Computed values

With GGA-PBEsol, we obtain for the (11-20) surface of InGaZnO4 [R3m] (8.3 Å film) a surface energy of 1.12 J/m^2.